With hybrid DFT (HSE06), we obtain for the H-vacancy pair (H$_{\mathrm{i}}$–V$_{\mathrm{In}}$) in ZB indium monophosphide (in its lowest form at each charge) a lowest eigenvalue of the elastic dipole tensor in charge state -2, with the Fermi level at the VBM (positive for lattice expansion) of -6.7 eV, an intermediate principal double-force moment of the defect (elastic dipole, positive = expansive), charge -2, Fermi level at the top of the valence band of -4.9 eV and a largest principal value of the elastic dipole tensor in charge state -2 with the Fermi level at the VBM (positive for lattice expansion) of -4.9 eV.
With DD-r2SCAN, we obtain for the C-C pair (C$_{\mathrm{Al}}$–C$_{\mathrm{Al}}$) in corundum (aluminum(III) oxide) (in its lowest form at each charge) (remark: the supercell may bias an open shell's anisotropy; not checked against measurements) a lowest eigenvalue of the elastic dipole tensor in charge state +4, with the Fermi level at the VBM (positive for lattice expansion) of -9.4 eV, an intermediate principal double-force moment of the defect (elastic dipole, positive = expansive), charge +4, Fermi level at the top of the valence band of -4.6 eV and a largest principal value of the elastic dipole tensor in charge state +4 with the Fermi level at the VBM (positive for lattice expansion) of 49.4 eV.
Calculations on a vacancy of B next to interstitial H in cubic BAs (space group F-43m) (in its lowest form at each charge) with DFT (r2SCAN) (remark: not checked against measurements) yield a lowest eigenvalue of the elastic dipole tensor in charge state -1, with the Fermi level at the VBM (positive for lattice expansion) of -3.4 eV, an intermediate principal double-force moment of the defect (elastic dipole, positive = expansive), charge -1, Fermi level at the top of the valence band of 1.2 eV and a largest principal value of the elastic dipole tensor in charge state -1 with the Fermi level at the VBM (positive for lattice expansion) of 5.2 eV.
Calculations on the vacancy-Ga pair (V$_{\mathrm{Cu}}$–Ga$_{\mathrm{Cu}}$) in fcc copper (in the lowest form on its migration path) with DFT (r2SCAN) (remark: a rival form or path lies close; the same calculation in PBEsol missed its lab check) yield a minimum principal component of the elastic dipole tensor (positive = expansive) of -1.5 eV, a median of the three elastic dipole tensor eigenvalues (positive when the crystal tends to expand) of -1.5 eV and an elastic dipole tensor, max. principal value (> 0 for expansion) of -1.2 eV.